r²SCAN on HSE06 geometries predicts that the Cd-S pair (Cd_Ga–S_N) in wurtzite gallium nitride (charge +1, spin 1/2, about C1 symmetry) has a N↑ − N↓ summed over all Cd atoms of 0.03 electrons, a N↑ − N↓ summed over all Ga atoms of -0.03 electrons, a N↑ − N↓ summed over all N atoms of 0.99 electrons and a N↑ − N↓ summed over all S atoms of 0.01 electrons.